crystal & system & theory & remark & result \\
\hline
amorphous SiO₂ with 4.1 OH per 100 Å² of surface & reaction O-H* + TiCl4 → O-TiCl3* + HCl at a full inhibitor layer of bis(dimethylamino)dimethylsilane (bound by SiMe2(NMe2)2 + H* → SiC4H12N* + C2H7N; 2.1 per nm²), less one molecule per cell,, 1.45 nm² cell, gas at 10 Pa & transition-state theory on rev-vdW-DF2//r2SCAN+rVV10 & not checked against measurements; a higher saddle may lie on the way; an unconfirmed saddle; one patch of a glass that a learned potential made; the reference layer relaxed to a lower form; the slab has a lower form; with estimated vibrations & log10 of the net rate per site in s⁻¹, ignoring competing reactions (150 °C) -1.7; log10 of the net rate per site in s⁻¹, ignoring competing reactions (250 °C) -1.4; log10 of the net rate per site in s⁻¹, ignoring competing reactions (350 °C) -1.2 \\
scission of chemisorbed Mo(CO) into adsorbed Mo and adsorbed CO on Si-terminated Mo₃Si(110) & - & RPBE//rev-vdW-DF2 & an earlier saddle may be higher & activation barrier from the adsorbed reactant 0.57 eV \\
the reaction Ru(cod)(CO)3(g) + 19/2 O2(g) → Ru(s) + 11 CO2(g) + 6 H2(g) & cod: 1,5-cyclooctadiene & ωB97M(2) with measured sublimation enthalpies & the same calculation in ωB97M-V missed its lab check & reaction enthalpy at 298 K -39.80 eV \\
wurtzite-structure AlN with an overall cation-site La fraction of 16.7% and the dopants filling adjacent cation layers along c in turn & stress-free, Al40La8N48 cell, single domain & HSE06 & the same calculation in r2SCAN+rVV10 missed its lab check & piezoelectric constant d33,f of a clamped film (along c) 4.36 pm/V \\